DFT results

## VSe2 (space group P-3m1, no. 164)
PBE+D3(BJ) results
remark: not the ground state; without LO-TO splitting
highest-frequency Γ mode without LO–TO splitting: 349 cm⁻¹

## SnSi2O6 (space group C2, no. 5)
GGA-PBE results
m_e*: 0.60 m0